Calculations on MgVO2 (P4/mmm) with r2SCAN+U yield a volume per atom of 10 Å3/atom.

Calculations on CaAlO<sub>2</sub> (#1) with r2SCAN yield a volume per atom of 13 Å3/atom.